crystal & symmetry & theory & result \\
\hline
BaMg9Pt2 & I41/amd & DFT-r2SCAN & average Bader charge of Ba 1.09 e; average Bader charge of Mg 0.98 e; average Bader charge of Pt -4.96 e \\
B6 Ba2 Co1 O12 & R-3, rhombohedral & r²SCAN+U & average Bader charge of Ba 1.68 e; average Bader charge of Co 1.48 e; average Bader charge of B 2.41 e; average Bader charge of O -1.61 e \\
Pt3 Sc3 Zn2 & P6_3/mcm, hexagonal & DFT-r2SCAN & average Bader charge of Sc 1.61 e; average Bader charge of Pt -1.82 e; average Bader charge of Zn 0.31 e \\
Sr2AuZn2 & C2/m & DFT-r2SCAN & average Bader charge of Sr 1.33 e; average Bader charge of Au -1.38 e; average Bader charge of Zn -0.64 e \\
In1 S8 Zr4 & R-3m, rhombohedral & r²SCAN+rVV10 & average Bader charge of In 0.94 e; average Bader charge of Zr 2.09 e; average Bader charge of S -1.16 e \\
Cu1 F1 S1 Sr1 & P4/nmm, tetragonal & DFT-r2SCAN & average Bader charge of Sr 1.62 e; average Bader charge of Cu 0.42 e; average Bader charge of S -1.18 e; average Bader charge of F -0.86 e \\
Ag3 Au1 In1 & Pnma, orthorhombic & DFT-r2SCAN & average Bader charge of Ag 0.01 e; average Bader charge of Au -0.49 e; average Bader charge of In 0.46 e \\
Cr1 Ga1 Pd6 & P4/mmm, tetragonal & DFT-r2SCAN & average Bader charge of Cr 1.04 e; average Bader charge of Pd -0.29 e; average Bader charge of Ga 0.68 e \\
potassium hexafluorobismuthate(V) & P4_2/mcm, tetragonal & DFT-r2SCAN & average Bader charge of K 0.93 e; average Bader charge of Bi 3.03 e; average Bader charge of F -0.66 e \\
C16H11BrCl2O2 & P-1, triclinic & r²SCAN+rVV10 & average Bader charge of C 0.12 e; average Bader charge of H 0.08 e; average Bader charge of O -1.17 e; average Bader charge of Br -0.08 e; average Bader charge of Cl -0.24 e \\
NaB3H8 & Pmn21 & r²SCAN+rVV10 & average Bader charge of Na 0.90 e; average Bader charge of B 1.39 e; average Bader charge of H -0.64 e \\
MgMn2Fe2(PO4)4 & P1 & r²SCAN+U & average Bader charge of Mg 1.78 e; average Bader charge of Mn 1.76 e; average Bader charge of Fe 1.79 e; average Bader charge of P 3.87 e; average Bader charge of O -1.52 e \\